Task: estimate the DFT-HSE06 result for substitutional N on the O site in amorphous Ga-Zn-O (Ga:Zn = 1:5) (mean of the values at the individual sites) (remark: a learned potential made the glass; not checked against measurements, and a related check on crystals missed; a single hole may be bound too weakly).
Answer: transition level below conduction band (+1/0) 1.24 eV, transition level below conduction band (0/-1) 0.95 eV, transition level above valence band (+1/0) 1.29 eV and transition level above valence band (0/-1) 1.58 eV

Task: estimate the HSE06-D3(BJ)//r2SCAN+rVV10 result for the reaction O-Sn(NMe2)3* + NH2 → O-Sn(NMe2)2(NMeCH2)* + NH3 (hydrogen abstraction by a radical; following O-H* + Sn(NMe2)4 → O-Sn(NMe2)3* + HNMe2; the grafted Sn is bonded to one O of the surface) on α-cristobalite SiO2(101) with 4.9 single silanols per nm² (1.63 nm² cell) (remark: not checked against measurements).
Answer: adsorption energy before reaction (negative if bound) -0.10 eV, reaction energy (from the separated reactants to the separated products) -0.82 eV, reaction energy (from the separated reactants to the adsorbed products, before desorption) -1.31 eV and desorption energy of the gaseous product 0.49 eV

Q: What does r2SCAN+rVV10 give for a 4-layer stack of WSi2N4 in AbBcBbA BcCaCcB CaAbAaC AbBcBbA stacking (sites lettered from the bottom, anions in capitals)?
A: The lattice constant (fixed at the lone layer's) is 2.895 Å.

Q: What does transition-state theory on rev-vdW-DF2//r2SCAN+rVV10 give for the reaction SiCl4 → SiCl3* + Cl* on amorphous Al₂O₃ with 7.2 OH/nm² (1.11 nm² supercell, gas pressure 10 Pa) (remark: this method missed its lab check on sticking probabilities; a higher saddle may lie on the way; a product has no bond to the surface, and might desorb; includes a surface proton's move; one patch of a glass that a learned potential made; other bonds change too; the product can fall back, so it assumes a further step that takes 1 s; the slab has a lower form; with estimated vibrations)?
A: The log10 of the net rate per site in s⁻¹, ignoring competing reactions (150 °C) is -3.5, the log10 of the net rate per site in s⁻¹, ignoring competing reactions (250 °C) is -5.4, the log10 of the net rate per site in s⁻¹, ignoring competing reactions (350 °C) is -6.7 and the log10 of the net rate per site in s⁻¹, ignoring competing reactions (450 °C) is -7.6.

Q: What does DFT-HSE06 give for Co substituting for Al (CoAl) in zinc-blende aluminum arsenide in F4̄3m (most favourable atomic arrangement for each defect charge) (remark: not checked against measurements)?
A: The relaxation volume (charge 0) is -1.4 Å³, the slope of the formation energy with tensile biaxial strain in the (001) plane (charge 0) is 7 meV/%, the slope of the formation energy with tensile strain under uniaxial stress along [110] (charge 0, minimum over orientations) is -18 meV/% and the slope of the formation energy with tensile strain under uniaxial stress along [110] (charge 0, maximum over orientations) is 25 meV/%.

Task: estimate the DFT-HSE06 result for the Zn–Fe complex (Zn_Si–Feᵢ) in diamond cubic silicon in Fd3̄m (charge 0, spin 2, about Cs symmetry, nucleus: Si with 4 Si at 2.36 to 2.41 Å and 1 Fe at 2.75 Å, 2.75 Å from the atom with the most spin) (remark: the isotropic part lacks core polarization).
Answer: principal ²⁹Si hyperfine value (smallest in size) -5.50 MHz, principal ²⁹Si hyperfine value (middle in size) -6.59 MHz and principal ²⁹Si hyperfine value (largest in size) -9.19 MHz

Task: estimate the rev-vdW-DF2 result for AlH₃(ads) on Mo(110) (remark: some starts fell apart, so it may be short-lived).
Answer: zero-point energy change on adsorption 0.07 eV, net Bader charge on the adsorbate -0.21 e, work function change on adsorption (one adsorbate per 1.12 nm²) 0.15 eV and highest harmonic wavenumber of the adsorbate 1882 cm-1

Task: estimate the RPBE//rev-vdW-DF2 result for surface-bound PH₂ on aluminum-terminated θ-CuAl₂(001) (remark: the same calculation in rev-vdW-DF2 missed its lab check).
Answer: formation energy (against PH3(g) and H2(g)) -0.56 eV

Task: estimate the ωB97M-V/SMD//B3LYP-D4 result for the first transition state in the aqueous cleavage of the Si-O bond of Si(OH)2F-OSi(OH)3 (a cluster model of SiO2) by water (helped by F⁻) (3 further explicit waters, etchant at 1 mol/L, associative path; at this point: Si-O forms).
Answer: Si-O Wiberg bond order (bond to the leaving group) 0.71, intrinsic atomic orbital charge on the central Si 1.95 e, intrinsic atomic orbital charge on the leaving O -1.03 e and Si-O Wiberg bond order (forming bond) 0.22

Q: What does r2SCAN+rVV10 give for the 180° domain wall on (10-10) in wurtzite Al0.500Zn0.250Ti0.250N (the zigzag inversion boundary IDB*, one random arrangement of 216 sites)?
A: The mean bond length of Al (inside a domain) is 1.896 Å, the mean bond length of Zn (inside a domain) is 2.032 Å, the mean bond length of Ti (inside a domain) is 1.929 Å, the mean bond length of Al (at the wall) is 1.893 Å, the mean bond length of Zn (at the wall) is 2.027 Å and the mean bond length of Ti (at the wall) is 1.935 Å.

Task: estimate the DFT-PBEsol result for an interstitial H atom at the Σ5 (210)[001] symmetric tilt boundary of L1₂ Al₃Sc (one impurity atom per 1.12 nm²) (remark: not checked against measurements).
Answer: Rice-Wang change in the work of separation per solute atom (negative if embrittling) (solute left where the cleavage finds it) -0.46 eV

Task: estimate the HSE06-D3(BJ)//r2SCAN+rVV10 result for the reaction O-H* + WF6 → O-WF5* + HF on amorphous HfO₂ with 6.7 OH/nm² (slab cell with a surface area of 1.19 nm²) (remark: r2SCAN+rVV10 missed its lab check on barriers; a higher saddle may lie on the way; a lower path may exist; includes a rearrangement of the surface; one patch of a glass that a learned potential made).
Answer: activation barrier (from the adsorbed state) 1.05 eV

Task: estimate the r2SCAN+rVV10 result for the reaction MoO2Cl* → MoO2* + Cl* (further dissociation; following MoO2Cl2 → MoO2Cl* + Cl*; the grafted Mo is bonded to three Ge of the surface) on bare Ge(100), with buckled dimers (p(2×2)) (lateral cell area of 1.28 nm²).
Answer: length of the new Cl-Ge bond in the product 2.17 Å

Q: What does ωB97M-V/SMD//B3LYP-D4 with 12 explicit outer waters give for the redox pair [IrCl₃(H₂O)₃]⁺/[IrCl₃(H₂O)₃]⁰ (aqueous, n = 1) (remark: the method's mean absolute error on like measurements is 0.19 V)?
A: The standard reduction potential vs SHE is 1.76 V.

Task: estimate the transition-state theory on r2SCAN+rVV10 result for the reaction Si-Si + HF → Si-F + H-Si of one molecule with one Si-Si bond in hydrogenated amorphous silicon carbide (SiC:H) with 42% H (modelled as Si40C44H60) (at one 2.4 Å bond picked for a low transition state, with the attacked Si bonded to 3 C and 1 Si, and the leaving Si to 3 C and 1 Si at angles of 96°, 101° and 118° to the bond) (remark: not checked against measurements; the glass is a bond-switching model; other bonds change too; may be several orders of magnitude too high; no tunnelling or back reaction).
Answer: log10 of the rate constant in s⁻¹ (once the molecule is beside the bond, 25 °C) -4.7 and log10 of the rate per bond in s⁻¹ (in equilibrium with the gas at 1 bar, 25 °C) -4.9

Q: What does r2SCAN-D4//ωB97X-D3(BJ) give for gaseous MoCl2(CO)2⁺ (doublet, cation of: dicarbonyldichloromolybdenum)?
A: The electronic energy of the quartet relative to the doublet is 0.58 eV.

Q: What does rev-vdW-DF2 give for the reaction MoOBr2* → MoBr2* + O* on Si-terminated Mo3Si(110)?
A: The Mo-O distance in the transition state (breaking bond) is 2.77 Å, the magnitude of the transition state's imaginary frequency (rigid slab) is 55 cm-1, the net Bader charge on the adsorbate in the transition state is -1.53 e and the zero-point correction to the forward barrier is -0.01 eV.

Q: What does ωB97M-V//r2SCAN+rVV10 give for the reaction N-SiCl3* + H → N-SiCl2* + HCl (ligand's removal by a hydrogen atom; following N-H* + SiCl4 → N-SiCl3* + HCl; the grafted Si is bonded to one NH of the surface) on β-Si₃N₄(0001) surface with 6.0 NH₂/nm² and 6.0 NH/nm² (lateral cell area of 1.50 nm²) (remark: not checked against measurements; a lower path may exist)?
A: The activation barrier (from the adsorbed state) is 0.84 eV, the transition-state energy (relative to the separated reactants) is 0.88 eV, the reverse barrier (from the adsorbed products) is 0.65 eV and the overall barrier (largest rise from any state to a later one, desorption included) is 0.88 eV.

Q: What does r2SCAN+rVV10 give for a shorted capacitor of wurtzite AlN (0001) between Co-ended CoAl(001) electrodes (8 cation planes thick, CsCl-type CoAl strained to fit the film, abrupt single-domain model) (remark: the same calculation in HSE06 missed its lab check)?
A: The electron barrier (interface that the polarization points away from) is 3.12 eV, the electron barrier (interface that the polarization points toward) is 2.50 eV, the hole barrier (interface that the polarization points away from) is 1.79 eV and the hole barrier (interface that the polarization points toward) is 2.41 eV.

Q: What does DFT-PBEsol give for In on Al's site in AlSb in F-43m (neutral) (remark: its small supercell probably lowers the symmetry)?
A: The distance from In to Sb (the 4 nearest Sb) is 2.79 Å and the stretching force constant between In and Sb (the 4 nearest Sb) is 5.2 eV/Å².

Task: estimate the ωB97M-V//ωB97X-D3(BJ) result for the CO⁺ + PtCl₂(CO) + 2e⁻ fragmentation channel of gas-phase PtCl₂(CO)₂ under electron impact (remark: not checked against measurements).
Answer: thermochemical threshold energy at 0 K 15.94 eV

Q: What does RPBE ΔSCF on r2SCAN+rVV10 geometries give for a C atom (in C8H20N2Si; bonded to 2 H, N and C; one of 4 alike) of reacted SiH2(NEt2)2 (split into C8H20N2Si (on Ru) and 2 × H (on Ru)) on clean Ru(0001) (adsorption density 0.63 nm⁻²) (remark: not checked against measurements; other products may be lower)?
A: The core-level C 1s binding-energy shift (relative to C bonded to 2 H, N and C in gaseous SiH2(NEt2)2, after adding the adsorbate-free surface's work function) is -1.01 eV.

Task: estimate the r2SCAN+rVV10 result for an O atom (in C9H17N2O3Zr; bonded to O and C; one of 2 alike) of the adsorbed product of the step O-Zr(C5H5)(NMe2)2* + O3 → O-Zr(NMe2)2(C5H5O3)* (earlier: ZrCp(NMe2)3 binds at O-H and loses NMe2 as HNMe2) on hydroxylated monoclinic ZrO₂ (1̄11) facet with 4.5 μ-OH groups per nm² (adsorption density 0.75 nm⁻²) (remark: the product may have lower forms).
Answer: bond length O-O 1.43 Å, bond length O-C 1.44 Å and height above the adsorbate-free surface's top heavy atom 4.6 Å

Task: estimate the rev-vdW-DF2 result for the reaction Ir(acac)(CO)2(g) + 3 HCOOH(g) → Ir(s) + 10 CO(g) + 13/2 H2(g) (acac: acetylacetonate) (remark: this method missed its lab check, putting depositions too far uphill).
Answer: electronic reaction energy 11.88 eV, reaction free energy with each gas at 1 bar (200 °C) 1.67 eV, reaction free energy with each gas at 1 bar (300 °C) -0.06 eV and reaction free energy with each gas at 1 bar (400 °C) -1.81 eV